Simulation summary

W5Mo2 (I4/mmm), +2.4% biaxial strain in the (001) plane by PET-MAD-S 1.6 (machine-learned potential) → average volume per atom 16.4 Å^3/atom
zinc selenide by Stillinger-Weber (force field) → speed of sound (longitudinal, polycrystalline) 4.324 km/s, transverse elastic wave velocity in the polycrystal 2.261 km/s, Debye temperature Θ_D from the average sound velocity 265.7 K; vs experimental value: longitudinal speed of sound 4.37 km/s, transverse speed of sound 2.46 km/s, Debye temperature 273 K (cubic, 300 K)